DFT results

At the optB86b-vdW on r2SCAN geometries level, a beryllium-on-molybdenum substitution in MoSi2 (I4/mmm, No. 139) (rich limits from the elemental reference phases or the onset of spontaneous vacancy formation, neglecting secondary compound phases) (remark: not checked against measurements; may not be converged with the cell's size) shows a solution energy (Mo-rich, Be from bulk Be) of 3.79 eV and a solution energy (Si-rich, Be from bulk Be) of 2.41 eV.
At the PBEsol on r2SCAN geometries level, a platinum-on-silicon substitution in Ni3Si (Pm-3m, No. 221) (rich limits from the elemental reference phases or the onset of spontaneous vacancy formation, neglecting secondary compound phases) (remark: not checked against measurements) shows a solution energy (Ni-rich, Pt from bulk Pt) of 0.77 eV and a solution energy (Si-rich, Pt from bulk Pt) of 2.89 eV.
At the r2SCAN+rVV10 on r2SCAN geometries level, an extra Ni atom in amorphous SiOₓ with x = 1.5 (charge +1, Fermi level at mid-gap, mean over cells' lowest sites) (remark: not checked against measurements; the glass is a bond-switching model) shows a solution energy (against bulk Ni) of 2.69 eV and a solution energy (against a free Ni atom) of -2.16 eV.
According to DFT-r2SCAN, platinum in an interstitial position in Ta2C (P-3m1, No. 164) (remark: not checked against measurements) has a solution energy (against bulk Pt) of 5.36 eV.
At the optB86b-vdW on r2SCAN geometries level, lithium in an interstitial position in MoP (P-6m2, No. 187) (remark: not checked against measurements) shows a solution energy (against bulk Li) of 1.81 eV.
At the RPBE on rescaled r2SCAN geometries level, B at a vacancy trap on the O sublattice of RuO2 (P42/mnm, No. 136) (4 O in the B coordination shell, counting O vacancy formation relative to pure O, B supplied by B2H6 with loss of H2) (remark: not checked against measurements; run without spin, though r2SCAN would give the crystal moments) shows a solution energy (without zero-point energy) of 1.53 eV and a solution energy (with zero-point energy from r2SCAN) of 1.25 eV.
At the optB86b-vdW on r2SCAN geometries level, palladium in an interstitial position in Mo3Si (Pm-3n, No. 223) (remark: not checked against measurements) shows a solution energy (against bulk Pd) of 5.68 eV.
At the DFT-r2SCAN level, a germanium-on-nickel substitution in NiSi2 (Fm-3m, No. 225) (remark: not checked against measurements) shows a solution energy (against bulk Ge and bulk Ni) of 4.35 eV.